crystal; symmetry; system; method; remark; result; experiment
Cu2AlGaI8; C2, #5; -; PBEsol; -; volume per atom 35.5 Å³ per atom; -
TaAgGe2; P4/nmm, #129; -; r²SCAN; -; density of electronic states g(E) within roughly 0.2 eV on either side of the Fermi level 0.303 states/eV per atom; -
LiNbIrGa; F-43m, #216; -; r²SCAN; -; "calculated density 10.45 g/cm³; average distance from each atom to its closest neighbor 2.653 Å; lattice parameter a 6.126 Å; mean distance between the gallium site and the 8 closest atoms 2.653 Å"; -
Cu2HgIn2SeS4; Cm, #8; -; HSE06; -; E_f -0.54 eV atom⁻¹; -
HfPd5; Cmmm, #65; on the lattice of TiPd5; MACE-MPA-0 (machine-learned potential); without LO-TO splitting; highest-frequency Γ mode without LO–TO splitting 212 cm^-1; -
InAl5N4As2; R3, #146; -; PBEsol; -; E_f -0.68 eV atom⁻¹; -
hexagonal Na3Sb; P63/mmc; at 4 GPa; HSE06; -; calculated band gap E_g 1.44 eV; Na3Sb (hexagonal, P63/mmc): band gap 1.1 eV (n-type photocathode)
Sr2Ru4Ge2AsP; Amm2; -; r²SCAN; -; volume per atom 18.9 Å³ per atom; -
Tl3In2Cl2Br3; Cm, #8; -; r²SCAN; -; "calculated density 5.432 g/cm³; average distance from each atom to its closest neighbor 3.235 Å; lattice parameter a 15.40 Å; lattice parameter b 4.649 Å; lattice constant c 11.30 Å; lattice angle β of the conventional cell 119.4 degrees"; -
MgLaCu2P2; P-3m1, #164; -; HSE06; without LO-TO splitting; highest-frequency Γ mode without LO–TO splitting 302 cm^-1; -
CdZn4Se2Te3; R3m; -; PBEsol; -; E_f -0.48 eV atom⁻¹; -
Zn6Se5S; P31m; -; LDA; doubtful: it includes the strain energy of another functional's geometry; energy of mixing ΔE_mix (reference states: ZnS and ZnSe, both in space group P63mc) 3.542 meV per atom; -